Calculated properties

Q: What does r2SCAN give for BeCu₂GeS₄ (#121)?
A: The K0 is 89 GPa.

Task: estimate the HSE06 result for Mg₃NiO₄ (#139).
Answer: frequency of the highest optical mode at Γ calculated with the HSE06 hybrid functional, neglecting LO–TO splitting 654 1/cm, HSE06 integrated intensity of the strongest infrared band 1557 km/mol per formula unit, volume-normalised total infrared band strength at the HSE06 level 63.97 km/mol per Å³, HSE06-calculated ratio of the strongest infrared line's strength to the summed strength of all lines 33 % and strongest IR-active phonon frequency from the HSE06 hybrid functional 408 1/cm